Simulation summary

Task: estimate the DFT (r2SCAN) result for WGe2 in #139.
Answer: volume per atom 15.1 Å3/atom

Task: estimate the DFT (r2SCAN) result for Ti2VW in #216.
Answer: enthalpy of formation 0.03 eV atom⁻¹

Q: What does DFT (r2SCAN) give for Sc3GaO in P63/mmc?
A: The magnetic moment on the scandium atom is 0.20 μB and the magnetic moment on the gallium atom is -0.07 μB.

Task: estimate the DFT (r2SCAN) result for NbMn4Al in #216.
Answer: Nb-4d N(EF) per eV per Nb atom 0.65, Mn-3d N(EF) per eV per Mn atom 0.83 and Al-3p N(EF) per eV per Al atom 0.35

Task: estimate the r2SCAN+rVV10 result for La5IrSb2 in #62.
Answer: La 5d PDOS per atom integrated over occupied states 2.2, DOS-weighted average of E − EF over occupied La 5d states -2.04 eV, La 4f PDOS per atom integrated over occupied states 0.2, DOS-weighted average of E − EF over occupied La 4f states -1.85 eV, Ir 5d PDOS per atom integrated over occupied states 7.9 and DOS-weighted average of E − EF over occupied Ir 5d states -2.88 eV

Q: What does DFT (r2SCAN) give for TlCu3S3 in Pm-3n?
A: The enthalpy of formation is -0.33 eV atom⁻¹.

Task: estimate the r2SCAN+U result for Sr3LaMnCrO8 in #38.
Answer: bulk modulus K 147 GPa

Task: estimate the r2SCAN+rVV10 shifted to the HSE06 gap result for C14H10Br2N2 in #14.
Answer: refractive index for 589 nm light polarised parallel to the b-axis 1.70, refractive index at 589 nm for light polarized at 41° to a 1.99 and refractive index at 589 nm at 41° to the c axis 2.58